Simulation summary

We ran r2SCAN+rVV10 on AgNiTe4 [P2/m, No. 10] and found that its width of hyperbolic range is 0.00 eV and its mean interband ε2 from 800 to 2500 nm is 54.
We ran r²SCAN on CrCoIr2 [Amm2, No. 38] and found that its formation energy is -0.12 eV per atom.
We ran r²SCAN on Zr6FeZn [I4/mmm, No. 139] and found that its formation energy is -0.05 eV per atom.
We ran r²SCAN on BaAu12Al6 [R-3m, No. 166] and found that its quadrupole coupling size (Al) is 3.76 MHz and its highest NQR line (Al) is 1.07 MHz.
When CuMn(PO4)2 [P21/m, No. 11] is calculated with r2SCAN+U, the log moment slope with log volume is -0.49 and the hydrostatic bulk modulus is 22.8 GPa.
We ran r2SCAN+U on Mn3Fe3Te2O16 [P1, No. 1] and found that its electrons per atom (filled shells, Te 5p) is 1.2, its band centre from the valence band top (filled shells, Te 5p) is -6.47 eV, its electrons per atom (filled shells, O 2p) is 5.0 and its band centre from the valence band top (filled shells, O 2p) is -3.49 eV.
We ran r²SCAN on La3Pd4Ga2 [C2/m, No. 12] and found that its field gradient Vzz (Ga) is 6.28 ×10²¹ V/m², its field gradient's asymmetry (Ga) is 0.43, its quadrupole coupling size (Ga) is 26.0 MHz and its highest NQR line (Ga) is 13.4 MHz.
When Sn2(PO4)Cl [Ama2, No. 40] is calculated with r2SCAN shifted to the HSE06 gap, the onset of direct absorption at 1 per μm is 3.79 eV, the calculated onset above band gap is 0.28 eV, the onset of direct absorption at 10 per μm is 4.15 eV, the direct absorption at 589 nm is 0.00 per μm and the efficiency of an ideal solar cell 0.5 μm thick by direct absorption is 0.4 %.